formula; space group; case; theory; remark; result
LiZn(CO3)(OH); Pmn21; interstitial O; r2SCAN with HSE06 band edges; -; unpaired-spin count for q = +2 2
wurtzite-derived Mg2SbN3; Cmc2_1; Mg-on-Sb antisite defect (Mg_Sb); r2SCAN with HSE06 band edges; -; unpaired-spin count for q = -2 1
M-terbium orthotantalate; -; Co atom occupying a Ta lattice site (Co_Ta); r2SCAN with HSE06 band edges; -; unpaired-spin count for q = +2 4
CaZr(SO4)3; R3c; Ca self-interstitial (Ca_i); r2SCAN with HSE06 band edges; further charges may be stable; unpaired-spin count for q = 0 2
YBS3O12; C2/c; Zr on Y's site; r2SCAN with HSE06 band edges; -; unpaired-spin count for q = -1 2
Cs5BiMo4O16; C2/c; Bi-on-Cs antisite defect (Bi_Cs), 4e site (0, 0.06, 0.25); r2SCAN with HSE06 band edges; further charges may be stable; unpaired-spin count for q = +3 1
CdCN2; R-3m; Cd on N's site; r2SCAN with HSE06 band edges; further charges may be stable; unpaired-spin count for q = -2 1
Hg2P2O7·2H2O; P-1; H self-interstitial (H_i); r2SCAN with HSE06 band edges; -; "unpaired-spin count for q = +1 0.00; unpaired-spin count for q = 0 1; unpaired-spin count for q = -1 0.00"
FeSi4As4; P1; Sn atom occupying an As lattice site (Sn_As), Wyckoff position 1a (0.33, 0.23, 0.77); r2SCAN with HSE06 band edges; -; unpaired-spin count for q = +1 2
B-ditantalum pentoxide; -; interstitial Fe (Fe_i); r2SCAN with HSE06 band edges; further charges may be stable; "unpaired-spin count for q = +3 5; unpaired-spin count for q = +2 4; unpaired-spin count for q = +1 3; unpaired-spin count for q = 0 2"
Ti3W(PO4)6; R3; Ti monovacancy (V_Ti), Wyckoff position 3a (0, 0, 0.22); r2SCAN with HSE06 band edges; -; unpaired-spin count for q = +4 2
MgSO4·H2O; C2/c; H monovacancy (V_H); r2SCAN with HSE06 band edges; -; unpaired-spin count for q = +1 0.00
Hf7TiO16; P1; Ti self-interstitial (Ti_i); r2SCAN with HSE06 band edges; further charges may be stable; unpaired-spin count for q = +2 2
Li2GeO3; Cmc21; Li on Ge's site; r2SCAN with HSE06 band edges; -; "unpaired-spin count for q = 0 1; unpaired-spin count for q = -1 0.00; unpaired-spin count for q = -2 1; unpaired-spin count for q = -3 0.00"
La4Si2O7S3; I4_1/amd; Zr atom occupying a La lattice site (Zr_La), Wyck. 16h, x/a = 0, y/b = 0.01, z/c = 0.34; r2SCAN with HSE06 band edges; further charges may be stable; unpaired-spin count for q = -3 0.00
B-Nb2O5; C2/c; C on O's site, site 8f at 0.11 0.45 0.97; r2SCAN with HSE06 band edges; -; unpaired-spin count for q = 0 0.00